Calculated properties

At the LAK on r2SCAN geometries level, an O atom (bonded to 2 In and 1 Zn at 1.94 to 2.10 Å) in low-density a-InGaZnO4 model with ρ = 4.75 g·cm⁻³ (defect-free quenched configuration #7) (remark: such values missed their lab check; a learned potential made the glass) shows an electric quadrupole coupling constant C_Q of the O-17 nucleus of 3.86 MHz.